DFT results

potassium nickel protactinium telluride (KNiPaTe3) (No. 11) by r2SCAN+rVV10 -> DOS at the Fermi level (SOC included) 0.49 per eV per atom
intermetallic ScAgInSn (No. 47) by r2SCAN meta-GGA -> hyperbolic spectral bandwidth Δ(ħω) 0.00 eV, interband ε2 averaged over 800–2500 nm 31
intermetallic V3Fe2Al2 (No. 166) by r2SCAN meta-GGA -> N(EF) 0.42 per eV per atom
CuInGa4Se8 (P-42m) by r2SCAN+rVV10 -> cell volume per atom 24 Å³ per atom
C12H9BrN2 (No. 2) by r2SCAN+rVV10 -> formation energy from the elements 0.0 eV/atom
SrMo(BO3)2 (R-3) by r2SCAN+U shifted to the HSE06 gap -> calculated absorption edge offset above Eg 0.35 eV, direct absorption onset at α = 10 μm⁻¹ 4.37 eV, direct optical absorption coefficient α at λ = 589 nm 2.9 per μm, maximum theoretical PV efficiency for a 0.5-micrometer-thick absorber (direct absorption only) 7.4 %
thallium manganese tin iodide (Tl2MnSnI6) (No. 146) by HSE06 hybrid DFT -> largest magnitude of the magnetisation integrated over one Mn-centred atomic sphere 4.60 μ_B
intermetallic V7Au (No. 139) by r2SCAN meta-GGA -> number of electrons in occupied 3d states per V atom 4.0, mean energy of the filled vanadium 3d states measured from the Fermi level -1.52 eV, number of electrons in occupied 5d states per Au atom 9.4, mean energy of the filled gold 5d states measured from the Fermi level -6.10 eV
chromium palladium nitride (Cr3PdN) (No. 115) by r2SCAN meta-GGA -> cell volume per atom 13 Å³ per atom
AlCrTaO6 (P42nm) by r2SCAN+U -> effective mass of electrons 5.70 m0
La6Sb2PSe3 (C2/m) by r2SCAN+rVV10 -> interband contribution to ε2 at 0.5 eV 21, interband contribution to ε2 at 0.75 eV 5.2, interband contribution to ε2 at 1 eV 2.0, interband contribution to ε2 at 1.25 eV 1.1, interband contribution to ε2 at 1.5 eV 0.78, interband contribution to ε2 at 2 eV 3.8
cesium aluminum telluride (CsAlTe3) (No. 14) by r2SCAN+rVV10 -> formation energy from the elements -0.8 eV/atom